Calculated properties

Calculations on 1-hexyne adsorbed on amorphous Si3N4 with 4.3 NH2 and 4.3 NH per nm² (1.16 nm² cell) with optB88-vdW//r2SCAN+rVV10 (remark: not checked against measurements; one patch of a glass that a learned potential made; the slab has a lower form) yield an E_ads of the molecule (negative = bound) of -0.87 eV.

With r2SCAN+rVV10, we obtain for bis(dimethylamino)dimethylsilane adsorbed on amorphous Al₂O₃ with 7.2×10¹⁴ OH/cm² (1.11 nm² of surface per supercell) (remark: not checked against measurements; one patch of a glass that a learned potential made; the slab has a lower form) an E_ads of the molecule (negative = bound) of -1.41 eV.